Simulation summary

Formula & Case & Theory & Remark & Result \\
\hline
third transition state in the aqueous cleavage of the Si-O bond of Si(OSiH3)2F-OSiH3 (a cluster model of SiO2) by two HF & 3 further explicit waters, etchant at 1 mol/L, its parts already together, associative path; at this point: Si-O breaks & ωB97M-V/SMD//B3LYP-D4 & - & Si-O Wiberg bond order (bond to the leaving group) 0.24; intrinsic atomic orbital charge on the central Si 1.99 e; intrinsic atomic orbital charge on the leaving O -0.86 e \\
Hf(HBr)(NH)(a) → Hf(NH)(a) + HBr(a), HfN(100), Hf/N termination & - & rev-vdW-DF2 & this method missed its lab check; the program warned about an electronic state; a pose with a barely broken bond is lower; a lower path, on which other bonds change too, may exist; a reactant or product has no intact minimum & activation barrier from the adsorbed reactant 0.57 eV \\
hydroxylated monoclinic HfO2(001), with 7.6 bridging OH per nm² & reaction O-H* + TaCl5 → O-TaCl4* + HCl (first ligand exchange), 1.06 nm² cell & r2SCAN+rVV10 & not checked against measurements & adsorption energy before reaction (negative if bound) -2.28 eV; reaction energy (from the separated reactants to the separated products, at the best site found) -1.95 eV \\
non-crystalline SiO2 with 4.1 surface OH groups per square nanometer & reaction O-H* + Al(iBu)3 → O-Al(iBu)2* + isobutane (Al(iBu)3 = triisobutylaluminium), slab cell with a surface area of 1.45 nm² & r2SCAN+rVV10 & this method missed its lab check on barriers; one patch of a glass that a learned potential made; the adsorbed and transition states count from slightly different forms of the surface; the reference surface relaxed to a lower form; the slab has a lower form & activation barrier (from the adsorbed state) 0.38 eV \\